First-principles data

r2SCAN+U gives Ti2V4O9 (P-3c1) a formation energy from the elements of -2.79 eV atom⁻¹.

r2SCAN predicts that Pa3P4 (I-43d) has a formation energy from the elements of -1.36 eV atom⁻¹.